DFT results

orthorhombic NaOCN (space group Fdd2) | PBE | volume 17 Å³ per atom
cubic double perovskite Rb2NaBiF6 | r2SCAN | share of Bi s in the valence edge 24 %